Calculated properties

Q: What does DFT (PBE) give for a (111) slab of fluorite-type CoSi2 (9.2 Å film)?
A: The E_vac − E_F is 5.16 eV.
As measured, CoSi2 (Fm-3m) has a work function of 4.4 eV.

Q: What does DFT (LDA) give for the (10-10) surface of WMo2 in P-3m1 (11.5 Å film)?
A: The E_vac − E_F is 4.00 eV.

Q: What does DFT (LDA) give for a (111) slab of NaTl-type LiZn in Fd-3m, #227 (10.5 Å film)?
A: The E_vac − E_F is 4.27 eV.

Q: What does HSE03 give for a (001) slab of Cd2 I1 P3 in C2/c, #15 (14.7 Å film) (remark: doubtful: a missing or small moment may come from starting with too little spin, or none)?
A: The E_vac − E_F is 5.00 eV.

Q: What does DFT (r2SCAN) give for the (11-20) surface of Ti4CN3 in R-3m (4.5 Å film)?
A: The E_vac − E_F is 3.47 eV.

Task: estimate the DFT (LDA) result for a (001)-cut slab of Al2 Ga1 (about 9 Å thick ({111} on the underlying cubic axes)).
Answer: E_vac − E_F 4.13 eV

Task: estimate the DFT (LDA) result for a (001)-cut slab of Mo (about 11 Å thick, with Ta for the outermost Mo).
Answer: E_vac − E_F 4.29 eV

Q: What does DFT (PBEsol) give for a (100) slab of Hg1 In2 in I4/mmm, #139 (3.4 Å film)?
A: The E_vac − E_F is 4.16 eV.

Q: What does DFT (PBE) give for the (11-20) surface of Ti2Co2NiSi4 in P3m1 (7.5 Å film)?
A: The E_vac − E_F is 4.26 eV.

Q: What does DFT (PBEsol) give for a (110) slab of Au1 In1 in P4/mmm, #123 (10.4 Å film)?
A: The E_vac − E_F is 4.34 eV.

Q: What does DFT (PBE) give for a (100) slab of orthorhombic NiGe (5.3 Å film)?
A: The E_vac − E_F is 4.36 eV.

Q: What does DFT (PBE) give for a (110) slab of Ru2 Sc1 Ta1 in Fm-3m, #225 (11.1 Å film)?
A: The E_vac − E_F is 4.24 eV.